Relaxed structures from a DFT study of Al(CH3CH(CH2)CH3)2(Me-amd) adsorbed on Al/Ru-terminated RuAl(110)

They can include metastable forms and reference structures, such as a clean host or a free molecule. Learned potentials proposed many of the starting structures, and made any amorphous part.

A slab (Al57C12H27N2Ru56), relaxed in rev-vdW-DF2 with the first 56 atoms held:
154
Lattice="14.6617 0 0 -4.8872 12.0953 0 0 0 25" pbc="T T F"
Al 3.665 0 6
Al 10.996 0 6
Ru 1.222 0.864 6
Ru 8.553 0.864 6
Al 6.109 1.728 6
Al 13.44 1.728 6
Ru 3.665 2.592 6
Ru 10.996 2.592 6
Al 1.222 3.456 6
Al 8.553 3.456 6
Ru -1.222 4.32 6
Ru 6.109 4.32 6
Al 3.665 5.184 6
Al 10.996 5.184 6
Ru 1.222 6.048 6
Ru 8.553 6.048 6
Al -1.222 6.912 6
Al 6.109 6.912 6
Ru 3.665 7.776 6
Ru 10.996 7.776 6
Al 1.222 8.639 6
Al 8.553 8.639 6
Ru -1.222 9.503 6
Ru 6.109 9.503 6
Al -3.665 10.367 6
Al 3.665 10.367 6
Ru 1.222 11.231 6
Ru 8.553 11.231 6
Al 0 0 8.116
Al 7.331 0 8.116
Ru 4.887 0.864 8.116
Ru 12.218 0.864 8.116
Al 2.444 1.728 8.116
Al 9.774 1.728 8.116
Ru 0 2.592 8.116
Ru 7.331 2.592 8.116
Al 4.887 3.456 8.116
Al 12.218 3.456 8.116
Ru 2.444 4.32 8.116
Ru 9.774 4.32 8.116
Al 0 5.184 8.116
Al 7.331 5.184 8.116
Ru -2.444 6.048 8.116
Ru 4.887 6.048 8.116
Al 2.444 6.912 8.116
Al 9.774 6.912 8.116
Ru 0 7.776 8.116
Ru 7.331 7.776 8.116
Al -2.444 8.639 8.116
Al 4.887 8.639 8.116
Ru 2.444 9.503 8.116
Ru 9.774 9.503 8.116
Al 0 10.367 8.116
Al 7.331 10.367 8.116
Ru -2.444 11.231 8.116
Ru 4.887 11.231 8.116
Ru 1.22 0.873 10.214
Ru 8.591 0.855 10.212
Al 6.12 1.724 10.213
Al 13.426 1.72 10.224
Ru 3.672 2.579 10.205
Al 8.534 3.448 10.215
Al 1.237 3.462 10.202
Ru -1.203 4.322 10.188
Ru 6.11 4.322 10.207
Al 3.656 5.175 10.209
Al 11.014 5.19 10.186
Ru 8.561 6.041 10.216
Ru 1.213 6.057 10.209
Al -1.231 6.907 10.213
Al 6.111 6.915 10.199
Ru 3.654 7.771 10.207
Ru 10.994 7.78 10.209
Al 8.55 8.641 10.2
Al 1.236 8.656 10.24
Ru -1.224 9.495 10.207
Ru 6.091 9.518 10.199
Al -3.662 10.374 10.196
Ru 1.208 11.225 10.209
Ru 8.566 11.247 10.212
Al -1.23 12.09 10.226
Al 11.028 0.019 10.27
Ru 10.972 2.59 10.265
Al 3.629 10.347 10.254
Al 7.349 0.006 12.208
Al 7.396 10.333 12.244
Al 14.63 0.041 12.341
Ru 4.89 0.873 12.325
Al 2.451 1.714 12.331
Ru 0.025 2.615 12.292
Ru 7.289 2.612 12.326
Al 4.852 3.477 12.306
Al 12.279 3.452 12.256
Ru 2.424 4.322 12.316
Ru 9.781 4.384 12.266
Al -0.016 5.195 12.342
Ru 4.887 6.047 12.296
Ru 12.193 6.028 12.306
Al 2.451 6.909 12.316
Al 9.768 6.961 12.345
Ru -0.007 7.768 12.289
Ru 7.324 7.76 12.287
Al -2.428 8.615 12.342
Al 4.851 8.618 12.288
Ru 9.81 9.519 12.297
Al -0.034 10.379 12.318
Ru -2.489 11.207 12.31
Al 9.693 1.724 12.416
Al 7.321 5.184 12.351
Ru 4.942 11.169 12.365
Ru 12.168 0.802 12.525
Ru 2.39 9.51 12.5
N 10.761 1.521 14.077
H 7.218 2.144 14.304
H 1.927 8.923 14.277
H 5.374 0.479 14.423
C 11.286 0.301 14.51
H 10.395 3.558 14.459
N 5.519 11.255 14.483
Al 3.528 11.187 14.559
H 7.085 9.779 14.664
C 10.915 2.702 14.944
H 5.439 9.206 14.975
H 4.758 2.058 15.072
H 11.961 3 15.118
C 2.511 9.516 15.083
C 6.108 10.064 15.117
C 5.479 1.245 15.24
C 6.913 1.758 15.342
H 1.744 6.828 15.271
H 12.983 1.204 15.494
H 3.953 7.952 15.505
C 12.308 0.351 15.63
H 1.648 9.99 15.597
C 7.894 0.649 15.728
H 8.043 11.546 15.651
H 10.421 2.524 15.914
H 6.301 3.77 15.941
H 8.859 1.111 16.001
C 3.073 8.41 15.998
H 5.184 0.717 16.164
C 2.052 7.29 16.223
H 6.262 10.217 16.198
C 6.984 2.971 16.271
H 8.003 3.385 16.303
H 11.807 0.449 16.613
H 7.516 0.185 16.663
H 1.145 7.687 16.71
H 2.463 6.492 16.861
H 4.241 9.812 17.224
H 6.704 2.678 17.297
C 3.507 9.001 17.343
H 2.635 9.421 17.871
H 3.953 8.231 17.992

A slab (Al57C12H27N2Ru56), relaxed in rev-vdW-DF2 with the first 56 atoms held:
154
Lattice="14.6617 0 0 -4.8872 12.0953 0 0 0 25" pbc="T T F"
Al 3.665 0 6
Al 10.996 0 6
Ru 1.222 0.864 6
Ru 8.553 0.864 6
Al 6.109 1.728 6
Al 13.44 1.728 6
Ru 3.665 2.592 6
Ru 10.996 2.592 6
Al 1.222 3.456 6
Al 8.553 3.456 6
Ru -1.222 4.32 6
Ru 6.109 4.32 6
Al 3.665 5.184 6
Al 10.996 5.184 6
Ru 1.222 6.048 6
Ru 8.553 6.048 6
Al -1.222 6.912 6
Al 6.109 6.912 6
Ru 3.665 7.776 6
Ru 10.996 7.776 6
Al 1.222 8.639 6
Al 8.553 8.639 6
Ru -1.222 9.503 6
Ru 6.109 9.503 6
Al -3.665 10.367 6
Al 3.665 10.367 6
Ru 1.222 11.231 6
Ru 8.553 11.231 6
Al 0 0 8.116
Al 7.331 0 8.116
Ru 4.887 0.864 8.116
Ru 12.218 0.864 8.116
Al 2.444 1.728 8.116
Al 9.774 1.728 8.116
Ru 0 2.592 8.116
Ru 7.331 2.592 8.116
Al 4.887 3.456 8.116
Al 12.218 3.456 8.116
Ru 2.444 4.32 8.116
Ru 9.774 4.32 8.116
Al 0 5.184 8.116
Al 7.331 5.184 8.116
Ru -2.444 6.048 8.116
Ru 4.887 6.048 8.116
Al 2.444 6.912 8.116
Al 9.774 6.912 8.116
Ru 0 7.776 8.116
Ru 7.331 7.776 8.116
Al -2.444 8.639 8.116
Al 4.887 8.639 8.116
Ru 2.444 9.503 8.116
Ru 9.774 9.503 8.116
Al 0 10.367 8.116
Al 7.331 10.367 8.116
Ru -2.444 11.231 8.116
Ru 4.887 11.231 8.116
Ru 1.24 0.866 10.203
Ru 8.555 0.866 10.203
Al 6.112 1.734 10.219
Al 13.439 1.724 10.214
Ru 3.674 2.59 10.209
Ru 10.998 2.583 10.213
Al 1.222 3.455 10.213
Al 8.56 3.457 10.202
Ru -1.222 4.32 10.209
Ru 6.117 4.321 10.205
Al 3.672 5.185 10.199
Al 10.994 5.184 10.21
Ru 8.538 6.045 10.192
Ru 1.227 6.051 10.207
Al -1.222 6.91 10.195
Al 6.097 6.907 10.207
Ru 3.659 7.778 10.207
Ru 11.013 7.791 10.247
Al 8.564 8.648 10.22
Al 1.219 8.655 10.202
Ru -1.251 9.504 10.244
Ru 6.101 9.493 10.202
Al 3.659 10.37 10.201
Ru 8.545 11.215 10.199
Ru 1.217 11.25 10.204
Al 6.111 12.092 10.224
Al -3.672 10.377 10.307
Al -1.234 12.089 10.251
Al 14.651 0.004 12.196
Al 7.327 0.024 12.327
Ru 4.903 0.868 12.333
Ru 12.213 0.879 12.343
Al 9.775 1.707 12.335
Al 2.439 1.762 12.32
Ru -0.008 2.591 12.314
Ru 7.365 2.618 12.299
Al 4.912 3.45 12.32
Al 12.208 3.473 12.314
Ru 2.475 4.339 12.294
Ru 9.76 4.314 12.302
Al 0.032 5.145 12.317
Al 7.327 5.194 12.345
Ru -2.404 6.036 12.289
Ru 4.878 6.031 12.31
Al 2.461 6.934 12.343
Al 9.756 6.872 12.26
Ru 0.026 7.725 12.271
Ru 7.313 7.764 12.282
Al 4.886 8.621 12.338
Ru 2.455 9.524 12.299
Al 0.016 10.348 12.28
Al 7.291 10.381 12.292
Ru 4.849 11.211 12.301
Al -2.471 8.703 12.433
Ru 9.694 9.488 12.461
Ru -2.422 11.308 12.545
H 4.585 1.316 14.242
N -2.522 8.05 14.338
H 12.453 0.392 14.368
H -0.414 7.949 14.361
Al -4.008 10.888 14.406
N 10.012 8.931 14.645
H -0.087 1.675 14.713
H -0.982 10.433 14.68
C -1.875 11.056 14.848
C -1.28 7.617 14.991
H 12.12 2.042 15.066
H -1.206 6.525 15.107
H 8.23 7.847 15.088
C 11.032 8.117 15.069
H 8.072 9.614 15.078
H 5.542 0.051 15.161
C 4.734 0.793 15.233
C 12.596 1.071 15.26
C 8.729 8.791 15.371
C 14.076 1.211 15.605
H -2.419 10.363 15.552
C 3.429 0.172 15.712
H 2.646 0.952 15.665
H 5.069 1.609 15.892
C 9.824 11.932 15.902
H -1.143 8.108 15.971
H 12.037 0.57 16.07
H 9.969 6.719 16.293
C 10.883 7.329 16.34
H 9.077 11.313 16.432
H -0.848 3.175 16.53
H 11.732 6.655 16.49
H 8.863 8.825 16.465
H -4.021 12.075 16.631
C -0.409 2.192 16.768
H 0.658 2.344 16.995
H 10.793 7.986 17.22
C -1.28 11.839 17.177
H -0.48 11.085 17.259
H -2.202 11.398 17.587
H 13.765 1.807 17.679
H 3.883 0.599 17.815

A slab (Al57C12H27N2Ru56), relaxed in rev-vdW-DF2 with the first 56 atoms held:
154
Lattice="14.6617 0 0 -4.8872 12.0953 0 0 0 25" pbc="T T F"
Al 3.665 0 6
Al 10.996 0 6
Ru 1.222 0.864 6
Ru 8.553 0.864 6
Al 6.109 1.728 6
Al 13.44 1.728 6
Ru 3.665 2.592 6
Ru 10.996 2.592 6
Al 1.222 3.456 6
Al 8.553 3.456 6
Ru -1.222 4.32 6
Ru 6.109 4.32 6
Al 3.665 5.184 6
Al 10.996 5.184 6
Ru 1.222 6.048 6
Ru 8.553 6.048 6
Al -1.222 6.912 6
Al 6.109 6.912 6
Ru 3.665 7.776 6
Ru 10.996 7.776 6
Al 1.222 8.639 6
Al 8.553 8.639 6
Ru -1.222 9.503 6
Ru 6.109 9.503 6
Al -3.665 10.367 6
Al 3.665 10.367 6
Ru 1.222 11.231 6
Ru 8.553 11.231 6
Al 0 0 8.116
Al 7.331 0 8.116
Ru 4.887 0.864 8.116
Ru 12.218 0.864 8.116
Al 2.444 1.728 8.116
Al 9.774 1.728 8.116
Ru 0 2.592 8.116
Ru 7.331 2.592 8.116
Al 4.887 3.456 8.116
Al 12.218 3.456 8.116
Ru 2.444 4.32 8.116
Ru 9.774 4.32 8.116
Al 0 5.184 8.116
Al 7.331 5.184 8.116
Ru -2.444 6.048 8.116
Ru 4.887 6.048 8.116
Al 2.444 6.912 8.116
Al 9.774 6.912 8.116
Ru 0 7.776 8.116
Ru 7.331 7.776 8.116
Al -2.444 8.639 8.116
Al 4.887 8.639 8.116
Ru 2.444 9.503 8.116
Ru 9.774 9.503 8.116
Al 0 10.367 8.116
Al 7.331 10.367 8.116
Ru -2.444 11.231 8.116
Ru 4.887 11.231 8.116
Al 3.68 0.01 10.221
Al 10.996 0.012 10.205
Ru 1.219 0.853 10.206
Ru 8.529 0.862 10.24
Al 13.439 1.732 10.202
Ru 3.656 2.575 10.198
Ru 10.998 2.607 10.203
Al 8.542 3.45 10.243
Al 1.219 3.45 10.221
Ru -1.221 4.322 10.21
Ru 6.124 4.319 10.205
Al 3.67 5.183 10.214
Al 10.997 5.187 10.219
Ru 1.221 6.036 10.212
Ru 8.561 6.05 10.206
Al -1.215 6.913 10.204
Al 6.106 6.908 10.22
Ru 3.665 7.774 10.208
Ru 11.002 7.775 10.208
Al 1.218 8.636 10.212
Al 8.561 8.643 10.198
Ru -1.237 9.502 10.192
Ru 6.117 9.508 10.205
Al -3.678 10.361 10.206
Al 3.668 10.366 10.194
Ru 1.238 11.242 10.241
Ru 8.55 11.236 10.207
Al 6.1 1.733 10.301
Al 4.865 3.446 12.199
Ru 12.239 0.889 12.299
Al 9.799 1.702 12.268
Al 2.409 1.752 12.303
Ru -0.034 2.577 12.308
Al 12.206 3.481 12.342
Ru 2.435 4.346 12.324
Ru 9.782 4.326 12.326
Al 7.326 5.234 12.308
Ru 4.873 6.04 12.335
Ru -2.416 6.069 12.302
Al 2.422 6.935 12.306
Al 9.8 6.902 12.334
Ru -0.019 7.765 12.309
Ru 7.373 7.805 12.291
Al -2.447 8.648 12.344
Al 4.925 8.594 12.306
Ru 2.488 9.498 12.286
Ru 9.769 9.488 12.312
Al -0.01 10.322 12.256
Al 7.352 10.396 12.34
Ru -2.457 11.223 12.277
Ru 4.917 11.171 12.276
Al 9.777 12.079 12.338
Al 7.301 0.07 12.415
Al 0 5.164 12.351
Ru 4.81 0.842 12.474
Ru 7.336 2.678 12.481
H 8.386 2.488 14.148
H 3.045 4.178 14.343
N 2.404 11.539 14.318
H 4.52 11.516 14.309
H 5.106 5.573 14.433
Al 5.654 2.254 14.506
H 9.496 4.534 14.464
N 5.12 0.218 14.626
C 3.671 11.148 14.948
H 3.087 0.64 14.969
C 7.599 2.526 14.988
H 3.708 6.541 15.065
H 3.778 10.061 15.07
H -1.395 11.012 15.079
C 1.304 11.575 15.062
C 4.334 5.657 15.249
C -1.044 12.03 15.324
C 3.505 4.382 15.368
H 7.9 1.609 15.527
C 9.372 4.269 15.549
H 7.255 4.594 15.581
C 4.366 3.174 15.759
H 10.123 3.499 15.786
C 7.954 3.771 15.829
H 3.817 11.648 15.922
H 1.7 5.441 16
H 3.688 2.382 16.122
H 9.613 5.188 16.107
H 4.919 5.837 16.169
C 2.327 4.593 16.322
H 0.372 10.121 16.331
H 3.931 0.037 16.418
H 1.691 3.697 16.363
C 1.215 10.827 16.363
H 4.958 3.474 16.645
H 2.125 10.253 16.559
H 1.038 11.509 17.209
C 7.815 3.453 17.322
H 2.694 4.799 17.342
H 8.554 2.69 17.617
H 6.815 3.063 17.564
H 7.99 4.347 17.94

A slab (Al57C12H27N2Ru56), relaxed in rev-vdW-DF2 with the first 56 atoms held:
154
Lattice="14.6617 0 0 -4.8872 12.0953 0 0 0 25" pbc="T T F"
Al 3.665 0 6
Al 10.996 0 6
Ru 1.222 0.864 6
Ru 8.553 0.864 6
Al 6.109 1.728 6
Al 13.44 1.728 6
Ru 3.665 2.592 6
Ru 10.996 2.592 6
Al 1.222 3.456 6
Al 8.553 3.456 6
Ru -1.222 4.32 6
Ru 6.109 4.32 6
Al 3.665 5.184 6
Al 10.996 5.184 6
Ru 1.222 6.048 6
Ru 8.553 6.048 6
Al -1.222 6.912 6
Al 6.109 6.912 6
Ru 3.665 7.776 6
Ru 10.996 7.776 6
Al 1.222 8.639 6
Al 8.553 8.639 6
Ru -1.222 9.503 6
Ru 6.109 9.503 6
Al -3.665 10.367 6
Al 3.665 10.367 6
Ru 1.222 11.231 6
Ru 8.553 11.231 6
Al 0 0 8.116
Al 7.331 0 8.116
Ru 4.887 0.864 8.116
Ru 12.218 0.864 8.116
Al 2.444 1.728 8.116
Al 9.774 1.728 8.116
Ru 0 2.592 8.116
Ru 7.331 2.592 8.116
Al 4.887 3.456 8.116
Al 12.218 3.456 8.116
Ru 2.444 4.32 8.116
Ru 9.774 4.32 8.116
Al 0 5.184 8.116
Al 7.331 5.184 8.116
Ru -2.444 6.048 8.116
Ru 4.887 6.048 8.116
Al 2.444 6.912 8.116
Al 9.774 6.912 8.116
Ru 0 7.776 8.116
Ru 7.331 7.776 8.116
Al -2.444 8.639 8.116
Al 4.887 8.639 8.116
Ru 2.444 9.503 8.116
Ru 9.774 9.503 8.116
Al 0 10.367 8.116
Al 7.331 10.367 8.116
Ru -2.444 11.231 8.116
Ru 4.887 11.231 8.116
Al 11.003 0.001 10.198
Ru 1.216 0.875 10.211
Ru 8.553 0.864 10.214
Al 6.104 1.729 10.194
Al 13.43 1.719 10.212
Ru 3.651 2.6 10.206
Ru 10.992 2.592 10.212
Al 1.235 3.474 10.24
Al 8.55 3.46 10.203
Ru -1.226 4.308 10.205
Ru 6.099 4.331 10.204
Al 10.996 5.189 10.197
Ru 1.214 6.04 10.206
Ru 8.556 6.063 10.201
Al -1.228 6.906 10.223
Ru 3.69 7.764 10.201
Ru 10.992 7.785 10.216
Al 1.23 8.636 10.209
Al 8.534 8.628 10.236
Ru -1.216 9.494 10.21
Ru 6.113 9.5 10.215
Al -3.649 10.378 10.198
Al 3.662 10.362 10.214
Ru 1.227 11.23 10.211
Ru 8.562 11.224 10.21
Al -1.225 12.093 10.213
Al 3.654 5.183 10.287
Al 6.118 6.921 10.264
Al 2.475 6.911 12.213
Al 14.649 0.015 12.342
Ru 12.196 0.84 12.311
Ru 4.908 0.883 12.296
Al 2.461 1.724 12.322
Al 9.766 1.748 12.346
Ru -0.008 2.584 12.29
Ru 7.317 2.568 12.288
Al 12.23 3.43 12.341
Al 4.839 3.474 12.265
Ru 9.798 4.328 12.293
Al -0.041 5.201 12.302
Al 7.383 5.152 12.256
Ru 12.173 6.025 12.307
Al 9.742 6.94 12.335
Ru 0.007 7.786 12.316
Al -2.43 8.624 12.34
Al 4.852 8.663 12.306
Ru 2.406 9.512 12.325
Ru 9.809 9.53 12.278
Al 7.346 10.335 12.312
Al -0.026 10.396 12.315
Ru -2.458 11.236 12.315
Ru 4.911 11.251 12.289
Al 2.457 12.079 12.345
Ru 2.383 4.324 12.505
Ru 4.962 6.063 12.464
Ru 7.278 7.735 12.478
H 1.7 3.836 14.252
H 2.285 9.027 14.277
H 0.522 7.341 14.529
N 5.482 5.753 14.643
Al 3.489 5.924 14.579
N 6.993 7.591 14.6
H 6.881 4.113 14.726
H 8.487 9.059 14.737
H 5.163 3.655 14.817
C 2.295 4.374 15.086
C 5.894 4.41 15.139
H 1.19 1.826 15.251
C 6.273 6.739 15.276
C 2.088 8.65 15.341
H -0.089 8.868 15.26
C 0.673 8.081 15.356
C 7.755 8.576 15.393
H 1.458 4.945 15.541
H 3.519 2.659 15.601
C 3.16 7.605 15.647
H 4.136 8.13 15.644
H 7.081 9.354 15.791
H 1.467 10.657 15.946
C 2.676 3.225 16.041
C 1.512 2.244 16.22
H 5.955 4.371 16.238
H 8.293 8.1 16.227
C 2.196 9.884 16.238
H 3.203 10.324 16.179
H 0.478 7.53 16.293
H 0.643 2.755 16.668
H 3.004 7.267 16.695
C 6.252 6.766 16.788
H 1.79 1.401 16.872
H 5.438 6.148 17.181
H 7.202 6.406 17.215
H 6.1 7.792 17.152
H 3.96 4.472 17.31
H 2.003 9.608 17.289
C 3.11 3.778 17.401
H 2.28 4.333 17.869
H 3.404 2.969 18.087
